First-principles data

formula, space group, case, functional, remark, result
an O vacancy with added H and F near the interface of amorphous HfO2 on amorphous SiO2, -, 0.3 Å into the amorphous HfO2 from interface 1, DFT-HSE06, one site in one model, "total spin magnetic moment (q = +1) 1 Bohr magnetons; largest atomic Hirshfeld spin population, on Hf, charge state +1 0.29 Bohr magnetons"
ZrO2, Pca21, Sn on Zr's site, DFT-HSE06, -, "Sn–O nearest-neighbour bond length for charge 0 2.02 angstrom; Sn off-site displacement, q = 0 0.08 angstrom; Sn–O nearest-neighbour bond length for charge -2 2.19 angstrom; Sn off-site displacement, q = -2 0.15 angstrom"
HfO2/SiO2 on Si0.5Ge0.5(001) strained to Si, -, Si atom (bonded to 3 Ge at 2.36 to 2.38 Å and 1 Si at 2.38 Å; 5.5 Å from the defect's centre; 6.0 Å into the Si0.5Ge0.5 from the Si0.5Ge0.5/SiO2 interface at the channel's upper face) at interstitial H (charge +1; 8.1 Å into the Si0.5Ge0.5 from the Si0.5Ge0.5/SiO2 interface at the channel's lower face) in a stack, HSE06 ΔSCF, atoms' shifts narrowly missed their lab check; one small model of the interface; the alloy is an ordered stand-in; includes a wider rearrangement of the stack; atoms move off their sites; the frozen core made Si's shifts 12% too large in test molecules, Si 2p XPS chemical shift relative to the average binding energy inside defect-free Si₀.₅Ge₀.₅ 0.21 eV
Ge/Ir(100) (single adatom), -, -, transition-state theory on RPBE with r²SCAN+rVV10's prefactor, the same calculation in r2SCAN+rVV10 missed its lab check on barriers, site-to-site jump frequency per path along the easiest direction at 25 °C 0.25 s⁻¹; site-to-site jump frequency per path along the easiest direction at 100 °C 110 s⁻¹; site-to-site jump frequency per path along the easiest direction at 250 °C 120000 s⁻¹; site-to-site jump frequency per path along the easiest direction at 400 °C 5.8e+06 s⁻¹
HfZrO4, Pc, "F on O's site next to Sc on Hf's site, polar orthorhombic phase, Hf and Zr in alternate (001) planes, charge -1, spin 1/2, on the O site with 2 Hf and 1 Zr at a mean 2.11 Å, about C1 symmetry, nucleus: O with 2 Hf at 2.13 to 2.27 Å and 2 Zr at 2.14 to 2.17 Å, 2.17 Å from the atom with the most spin", r²SCAN on HSE06 geometries, -, eQV_zz/h at the ¹⁷O nucleus 1.15 MHz; spin density integrated over the atom's Voronoi cell 0.064 electrons
MgO, Fm-3m, "Re on Mg's site, charge +2, 3 unpaired electrons, no free-carrier scattering, 1e20 defects/cm³", r²SCAN + T-matrix and Boltzmann transport, this method missed its lab check on dopants that give free carriers; the defect's scattering is probably a little low; leaves out scattering by the defect's spin or reorientation, defect contribution to the mean phonon scattering rate at 2 THz 5.4 ns⁻¹; defect contribution to the mean phonon scattering rate at 3 THz 54 ns⁻¹; defect contribution to the mean phonon scattering rate at 4 THz 370 ns⁻¹; defect contribution to the mean phonon scattering rate at 6 THz 130 ns⁻¹; defect contribution to the mean phonon scattering rate at 8 THz 80 ns⁻¹; defect contribution to the mean phonon scattering rate at 12 THz 170 ns⁻¹
In substituting for Hf near the a-HfO₂/a-InGaZn₄O₇ interface, -, "6.0 Å deep in the a-HfO₂ layer measured from interface 2, bonded to 6 O", DFT-r2SCAN, one site in one model; a metastable level in HSE06; the same calculation in HSE06 missed its lab check, "ε(0/-1) − E_VBM, a-InGaZn₄O₇ 0.47 eV"
GaAs, #216, "Ga vacancy at the Ga core of the 60° perfect dislocation, Burgers vector 1/2⟨110⟩, line along ⟨110⟩, glide plane (111), core structure: glide set, with a 5/7 ring and a single period, one defect per 16.0 Å of line", DFT-r2SCAN, -, separation between the most favourable binding site and the centre of the dislocation core in charge state -1 1.0 angstrom
POF3 adsorbed on Rh(100), -, -, r²SCAN+rVV10//rev-vdW-DF2, the same calculation in rev-vdW-DF2 missed its lab check on binding energies, harmonic free energy of adsorption at 10 Pa and 200 °C 0.18 eV; harmonic free energy of adsorption at 10 Pa and 300 °C 0.44 eV; harmonic free energy of adsorption at 10 Pa and 400 °C 0.68 eV
bixbyite (Ia-3) In₂O₃ with a hydroxylated (111) face carrying bridging OH at an areal density of 3.4 nm⁻², -, "Si atom (in Cl5Si2; bonded to 2 Cl and Si, and to 2 O of the surface) of the adsorbed product of the step O-H* + Si2Cl6 → O-Si(SiCl3)Cl2* + HCl (SiCl3 = trichlorosilyl), θ = 0.56 nm⁻²", r²SCAN ΔSCF on r²SCAN+rVV10 geometries, "its lab check passed, but had no case like this; the product may have lower forms", binding energy Eb of the silicon 2p3/2 level with respect to the vacuum level of the surface without adsorbates (calibrated to one measured line) 106.62 eV
an O vacancy near the interface of SiO2 on GaN(1-100), -, "2.3 Å into the amorphous SiO2 from interface 1, at a site bonded to 2 Si", DFT-HSE06, one site in one model; this method missed its lab check; includes rebonding, ΔQ (+2/0) 11.2 amu^½ Å
the aqueous cleavage of the Si-Si bond of Si(OH)3-Si(SiH3)(GeH3)2 (a cluster model of SiGe) by HF, -, "3 further explicit waters, etchant at 1 mol/L, associative path", r²SCAN-D4/SMD//B3LYP-D4, this method missed its lab check, "ΔGRC relative to isolated reactants (T = 25 °C) 7.1 kJ/mol; Gibbs energy of activation for TS1 measured from the separated reactants (Si-F formation and H transfer, 25 °C) 49.2 kJ/mol; G_rel of the 1st intermediate (adduct, T = 25 °C, referenced to separated reactants) 30.8 kJ/mol; ΔG(TS2, Si–Si cleavage) vs. separated reactants at 25 °C 50.1 kJ/mol; Gibbs free energy of the second intermediate (bond cleaved, new group on the central atom) relative to the separated reactants at 25 °C 28.0 kJ/mol; ΔG(separated reactants → product complex) at 25 °C -92.8 kJ/mol"
α-cristobalite SiO2(101) with 4.9 single silanols per nm², -, "band of the C-C stretch of CH2 bonded to two C (mixed with the bend of CH bonded to two C and Ir; the 4th highest in wavenumber of 4 such; one mode per cell) at the reacting site after the step O-H* + Ir(EtCp)(cod) → O-Ir(cod)* + EtCpH (cod = 1,5-cyclooctadiene), 1.6 nm² cell", r²SCAN+rVV10, the product may have lower forms, average length of the stretching bonds 1.522 angstrom; Cartesian spring constant between the bonded atoms along the internuclear axis 17.8 eV/Å²; participation of the named motion in the band 38 %
ligand redistribution AlH(CH₃)₂(g) + SiCl(CH₃)₃(g) → AlH(CH₃)Cl(g) + Si(CH₃)₄(g), -, -, transition-state theory with Eckart tunneling on CCSD(T)//ωB97X-D3(BJ), not checked against measurements, "log10 rate constant (cm3 molecule-1 s-1, 100 °C, high-P limit) -29.2; log10 rate constant (cm3 molecule-1 s-1, 200 °C, high-P limit) -26.3; log10 rate constant (cm3 molecule-1 s-1, 300 °C, high-P limit) -24.4; log10 rate constant (cm3 molecule-1 s-1, 400 °C, high-P limit) -23.0"
W(110) bearing 3.5 terrace F per nm², -, "etch step *WOF3 + *F → WOF4(g) (the W is an adatom, and takes F from the terrace), 1.13 nm^2 surface supercell", rev-vdW-DF2//r²SCAN+rVV10, not checked against measurements; a higher saddle may lie on the way, reverse reaction barrier with the products still adsorbed 0.24 eV
the reaction HCHO* → HCO* + H* on Ru(0001) precovered with 2.0 CH2CHCHCH2 per nm², -, 1.02 nm² cell, RPBE//rev-vdW-DF2, any barrier to entering the layer is left out, transition-state energy referenced to the vapour-phase reactant -0.32 eV
free sheet of graphene, -, "one impact of a neutral 50 eV Ar atom, normal incidence, impact parameters 0.76 and 0.86 Å to two top-layer C atoms, slab at 0 K, depth measured from the topmost host atom, positive inward", r²SCAN molecular dynamics, "one trajectory, not a mean", distance from the projectile to the nearest atom at 0.8 fs 3.41 angstrom; distance from the projectile to the nearest atom at 5 fs 2.78 angstrom; distance from the projectile to the nearest atom at 9.2 fs 2.17 angstrom; distance from the projectile to the nearest atom at 13.7 fs 1.66 angstrom; distance from the projectile to the nearest atom at 18 fs 1.43 angstrom; distance from the projectile to the nearest atom at 19.3 fs 1.42 angstrom
"bare Si(111), with adatoms and rest atoms (2×2)", -, "surface Si atom (bonded to 2 Si, and to O of the adsorbate; 0.3 Å above the adsorbate-free surface's top heavy atom) beside reacted MoO2Cl2 (split into ClMoO2 (on Si) and Cl (on Si)), θ = 0.65 nm⁻²", r²SCAN+rVV10, the real surface's full reconstruction is left out; other products may be lower, shortest Si–Si bond 2.38 angstrom; longest Si–Si bond length 2.51 angstrom; Si–O bond length to the adsorbate 1.66 angstrom
amorphous oxide of In and Ga in the atomic ratio 2:1, -, "O atom (bonded to 2 In and 1 Ga; 3.14 Å from the defect) at an O vacancy (charge +2; the missing O was bonded to 3 In; nearest metals In at 2.2 Å, In at 2.3 Å, In at 2.5 Å, In at 3.4 Å and In at 3.4 Å)", DFT-r2SCAN, such values missed their lab check; a learned potential made the glass, C_Q(¹⁷O) 5.75 MHz; asymmetry parameter of the nuclear quadrupole interaction 0.74
polar orthorhombic HfO₂, #29, "Oᵢ defect, M_tot = 1 μ_B at q = -1, M_tot = 0 μ_B at q = -2", HISS + one-dimensional multiphonon theory with HSE06 coupling, "one charge is never the lowest (negative U); from an extrapolated curve; near or past the s-wave limit, so it only shows fast capture; depends on where the coupling is taken; such values missed their lab check badly, and real capture can be far faster", "direct nonradiative multiphonon hole capture cross section at T = 300 K, initial charge state -2 2.3e-14 cm²"
AlN, -, "Si_Al–Va_N complex, spin-polarized, total moment 1 μB at charge state +3 and 0 μB at charge state +2, not the lowest-energy structure but a metastable one at charge state +3", HISS, "one charge is never the lowest (negative U); the pair isn't bound at some charges; such barriers missed their lab check, and real ones can be far lower", "classical hole-capture energy barrier from the crossing of the configuration-coordinate curves, initial charge +2 0.02 eV; non-radiative hole-capture barrier by Marcus theory, starting from charge state +2 0.02 eV"
SiC, #186, "primary knock-on carbon atom, polytype 4H, site: one of the inequivalent positions, coordination: 4 Si, cell: 192 atoms at 0 K, recoil direction: [0.01 0.04 -0.05 1], angle to bonded-neighbor direction: 69°, impact parameter: 0.1 Å to Si lying 3.1 Å ahead", r²SCAN molecular dynamics, -, greatest distance of the primary recoil atom from its original site for an initial kinetic energy of 35.7 eV 2.08 angstrom; greatest distance of the primary recoil atom from its original site for an initial kinetic energy of 42.8 eV 2.15 angstrom; greatest distance of the primary recoil atom from its original site for an initial kinetic energy of 51.4 eV 2.20 angstrom; greatest distance of the primary recoil atom from its original site for an initial kinetic energy of 61.6 eV 2.26 angstrom; greatest distance of the primary recoil atom from its original site for an initial kinetic energy of 67.5 eV 2.29 angstrom; greatest distance of the primary recoil atom from its original site for an initial kinetic energy of 74 eV 2.32 angstrom
the reaction AlH2* + CuCl* → AlH2Cl* + Cu* on Al/Cu-terminated η2-CuAl(001) (axes b < c < a), -, -, harmonic transition-state theory on optB88-vdW//rev-vdW-DF2, "the same calculation in rev-vdW-DF2 missed its lab check on barriers; the saddle is only one stage's, and another may be higher; DFT didn't follow the whole path", "log₁₀(k1/s⁻¹), forward step, per site with θ = 1 for each adsorbed reactant, T = 200 °C 8.0; log₁₀(k1/s⁻¹), forward step, per site with θ = 1 for each adsorbed reactant, T = 300 °C 8.7; log₁₀(k1/s⁻¹), forward step, per site with θ = 1 for each adsorbed reactant, T = 400 °C 9.3; log10 of the reverse rate constant in s⁻¹ at 300 °C, per site at unit coverages 9.9"
"OH/H-terminated Ge(100)-(2×1), one OH and one H per dimer with the OH all on one side of the row, with 1.6 OH per nm² replaced by Cl", -, "removal of one surface atom as GeCl(g), 1.28 nm^2 surface supercell", HSE06//r²SCAN+rVV10, not checked against measurements; an upper bound, "energy cost of removal at the easiest site found, with any ligands abstracted from the surface 4.56 eV"